Cs4Pd2TeSe3 in Pm; r2SCAN+D3(BJ); calculated band gap 1.15 eV
cubic Au7Ca in #225; DFT (r2SCAN); DOS within ~0.4 eV of EF 0.325 states/eV per atom
orthorhombic CoZr3Ge2 (100) surface in #62, 5.3 Å film; hybrid DFT (HSE06) (remark: doubtful: it includes the strain energy of another functional's geometry); surface energy σ 1.88 J/m²
HfZr4Zn in P4/mmm; DFT (PBEsol); mean atomic volume 20.7 Å³/atom
Hf2ZrTi2S10 in C2/m, sheet, 2 layers; r2SCAN+D3(BJ); ionization energy 6.46 eV
tetragonal Ni2PdPtFe6 (110) surface in #99, 5.6 Å film; DFT (r2SCAN) (remark: doubtful); spin polarization near EF -52.83 %
rhombohedral V2CAs2 in #166; rVV10; DOS within ~0.2 eV of EF 0.731 states/eV per atom
hexagonal Ni3Mn (0001) surface in #194, 4.0 Å film; DFT (PBEsol); vacuum work function 4.90 eV